Simulation summary

1. alpha-MnS, -2.4% biaxial strain in the (001) plane: GGA-PBE (remark: not the ground state) magnetic moment per atom 2.20 Bohr magnetons per atom
2. CoFe6 (C2/m), +1.6% biaxial strain in the (001) plane: GGA-PBE magnetic moment per atom 2.35 Bohr magnetons per atom
3. CoLaP3 (C2/m): GGA-PBE magnetic moment per atom 0.11 Bohr magnetons per atom
4. SrCaVO4 (I4mm): GGA-PBE magnetic moment per atom 0.12 Bohr magnetons per atom
5. ilmenite TiCoO3: r²SCAN magnetic moment per atom 0.00 Bohr magnetons per atom
6. ReMo2SnS8 (P-6m2): GGA-PBEsol magnetic moment per atom 0.03 Bohr magnetons per atom
7. CrWP2Br2 (P-6m2), on the lattice of WMoP2Br2: rev-vdW-DF2 magnetic moment per atom 0.35 Bohr magnetons per atom
8. spinel TiFe2O4 (Fd-3m): HSE magnetic moment per atom 1.14 Bohr magnetons per atom; vs experiment: saturation moment per atom 0.029 μB (ulvöspinel, in a saturating field, approximate; weak net moment of a nominal antiferromagnet)
9. NiCoSi (P6_3/mmc): GGA-PBEsol magnetic moment per atom 0.07 Bohr magnetons per atom
10. MnLi2F6 (P4_2/mnm): r2SCAN+rVV10 magnetic moment per atom 0.33 Bohr magnetons per atom
11. MnCs4As2Cl12 (R-3m), -0.75% uniaxial strain along [1-100]: GGA-PBE magnetic moment per atom 0.26 Bohr magnetons per atom
12. VTi2HfO8 (Cm), -3% biaxial strain in the (001) plane: PBE+U magnetic moment per atom 0.08 Bohr magnetons per atom
13. Fe2SrGeO6 (P4/mmm), at 2 GPa: revPBE magnetic moment per atom 0.66 Bohr magnetons per atom
14. GeMo2SnTe6 (R3): rev-vdW-DF2 magnetic moment per atom 0.41 Bohr magnetons per atom
15. Bi2MnSe4 (R-3m): LDA (VWN)+U magnetic moment per atom 0.71 Bohr magnetons per atom
16. Sn2VS6, freestanding sheet: HSE magnetic moment per atom 0.11 Bohr magnetons per atom
17. CuMnSSe, freestanding sheet: HSE (remark: not the ground state) magnetic moment per atom 1.00 Bohr magnetons per atom
18. Sn2Mn3V3 (Pm), +2% uniaxial strain along [010]: SCAN (remark: doubtful) magnetic moment per atom 0.84 Bohr magnetons per atom
19. Mn4AuNi3O12 (Im-3): PBE+U magnetic moment per atom 0.85 Bohr magnetons per atom
20. NiPt2Fe (P4/mmm): r²SCAN magnetic moment per atom 1.20 Bohr magnetons per atom
21. rhombohedral NiF3 (R-3c): r²SCAN magnetic moment per atom 0.25 Bohr magnetons per atom
22. V3HfN4 (P4/mmm), on the lattice of HfTi3N4: optB88-vdW (remark: doubtful) magnetic moment per atom 0.17 Bohr magnetons per atom
23. MoLa2N2O2 (P-6m2), at 2.5 GPa: HSEsol magnetic moment per atom 0.22 Bohr magnetons per atom
24. MnS2 (Fd-3m): GGA-PBEsol magnetic moment per atom 0.94 Bohr magnetons per atom